Computed values

formula	functional	remark	r(Al–I) within the adsorbate [Å]
Al(CH$_3$CH(CH$_2$)CH$_3$)3I* on Al$_3$Sc(111) with mixed Al/Sc termination	rev-vdW-DF2	an adsorbate has partly split	3.08